Simulation summary

Zn2GeTe4 in I-4, #82 was studied in r2SCAN+rVV10, where its formation energy equals -0.31 eV per atom.